DFT results

Pt3Al2 [P63/mmc], (10-11) surface, 8.8 Å film by vdW-DF2 -> workfunction 5.09 eV
Zr3GaN [Cmcm], (110) surface, 6.4 Å film by r2SCAN+D3(BJ)-ATM -> workfunction 3.40 eV
Ca2Fe2Ge2N [C2/m], (010) slab, 3.9 Å thick film by WC (remark: doubtful) -> workfunction 3.38 eV
Ni2Sn3, (0001)-oriented film, ~11 Å thick, outermost Ni replaced by Co by DFT-r2SCAN (remark: doubtful) -> workfunction 3.91 eV
In2Se5 [I4/m], (100) slab, 3.6 Å thick film by DFT-PBEsol -> workfunction 5.91 eV
Ag2GaSc4Zn [R-3m], (11-20) slab, 4.7 Å thick film by DFT-PBEsol -> workfunction 3.76 eV
Hf5Ru6Sn [Immm], (001) slab, 20.4 Å thick film by r2SCAN+SOC -> workfunction 4.43 eV
Mo3W5 [P4/mmm], (110) slab, 11.1 Å thick film by DFT-PBEsol -> workfunction 4.76 eV
IrLa3Ni2Zn3, (10-10)-oriented film, slab thickness of about 12 Å, surface indexed in the ordered cell by DFT-HSE06 -> workfunction 2.60 eV
Al2MgZn2 [I4/mmm], (100) slab, 11.6 Å thick film by DFT-HSE06 -> workfunction 4.32 eV
Al3IrRu2Sc3 [P-62m], (10-10) slab, 17.6 Å thick film by DFT-PBEsol -> workfunction 3.51 eV
Br4Cs2F2Ta [C2/m], (110) slab, 6.1 Å thick film by r2SCAN+rVV10+SOC -> workfunction 3.43 eV
AsNiSb [Pmn21], (110) slab, 8.9 Å thick film by DFT-PBEsol -> workfunction 4.63 eV
ZrTiGeSi3 [C2], (100) surface, 6.5 Å film by DFT (LDA) -> workfunction 4.34 eV
BaMg3 [Fm-3m], (110) slab, 5.5 Å thick film by DFT (LDA) -> workfunction 2.71 eV
TiPtSi2 [Pmn21], (100) surface, 6.0 Å film by DFT-r2SCAN -> workfunction 4.59 eV
MgPtSc, (001)-oriented film, about 8 Å thick, orientation given in the ordered crystal's axes, with hafnium in place of the outermost scandium by DFT-r2SCAN -> workfunction 3.88 eV
VRh2Pt [Ama2], (100) surface, 6.5 Å film by DFT-PBEsol -> workfunction 5.31 eV
AlBa2GaPd6 [R-3], (11-20) slab, 6.6 Å thick film by DFT-r2SCAN -> workfunction 3.69 eV
Sc3Zr [P-6m2], (11-20) slab, 4.9 Å thick film by DFT-PBEsol -> workfunction 3.13 eV
AlCoGe [P4/nmm], (100) slab, 9.7 Å thick film by optB86b-vdW (remark: doubtful: the differences between the cells may be largely numerical noise or rounding) -> workfunction 4.89 eV
CaMg5Pt6 [Cmmm], (010) slab, 12.7 Å thick film by DFT-HSE06 -> workfunction 3.94 eV
ScIr2Ga4 [R-3m], (0001) surface, 20.7 Å film by DFT (LDA) -> workfunction 4.41 eV
Au3In2Pd [C2/m], (001) slab, 8.9 Å thick film by DFT-PBEsol -> workfunction 4.36 eV
FePt2 [I41/amd], (101) slab, 7.6 Å thick film by DFT-r2SCAN -> workfunction 5.02 eV
MoSc2Si2 [P4/mbm], (100) slab, 6.7 Å thick film by MS1 -> workfunction 3.64 eV
AuCoIn2Sb2 [R-3m], (11-20) slab, 4.4 Å thick film by DFT-PBEsol -> workfunction 4.36 eV
CGeInV, freestanding sheet by MS2 (remark: doubtful) -> workfunction 3.90 eV
CuInPd4 [C2/m], (110) slab, 10.4 Å thick film by DFT (LDA) -> workfunction 4.93 eV
Ru2Co3Ni2 [Cm], (010) surface, 8.9 Å film by DFT-r2SCAN (remark: doubtful) -> workfunction 4.61 eV
Zr2Sn [Pnma], (100) surface, 8.9 Å film by mTASK -> workfunction 2.92 eV
MgNi2Si2 [I4/mmm], (100) slab, 11.4 Å thick film by DFT (LDA) -> workfunction 4.78 eV